Simulation summary

Formula, Symmetry, Case, Method, Zero phonon line (hole capture at charge 0) [eV], Relaxation energy (hole capture at charge 0) [eV], Mean phonon energy (hole capture at charge 0) [meV], Classical barrier to nonradiative capture (hole capture at charge 0) [eV], Emission peak if radiative (hole capture at charge 0) [eV], Emission width at 300 K (hole capture at charge 0) [eV]
Au3SbS3, R3c, Cl on S's site, r2SCAN with HSE06 band edges, 1.26, 0.16, 20, 1.88, 1.10, 0.22